When H_i in wurtzite beryllium oxide (charge state +1) is calculated with HSE06 (remark: its small supercell probably lowers the symmetry; rough, as an atom is too loosely held to be harmonic), the stretching force constant between H and O (the nearest O) is 50.7 eV/Å², the stretching force constant between H and Be (the nearest Be) is 3.3 eV/Å², the stretching force constant between H and Be (the 2nd to 3rd nearest Be) is 2.0 eV/Å², the stretching force constant between H and Be (the 4th nearest Be) is 1.9 eV/Å², the stretching force constant between H and O (the 2nd to 3rd nearest O) is -0.7 eV/Å² and the stretching force constant between H and O (the 4th nearest O) is -0.7 eV/Å².
When H_i in indium gallium zinc oxide (R3m, #160) (ordered structure, +1 charge state) is calculated with r²SCAN (remark: rough, as an atom is too loosely held to be harmonic), the stretching force constant between H and O (the nearest O) is 45.5 eV/Å², the stretching force constant between H and Zn (the 3 nearest Zn) is 2.2 eV/Å², the stretching force constant between H and O (the 2nd to 4th nearest O) is -0.5 eV/Å² and the stretching force constant between H and In (the nearest In) is 1.7 eV/Å².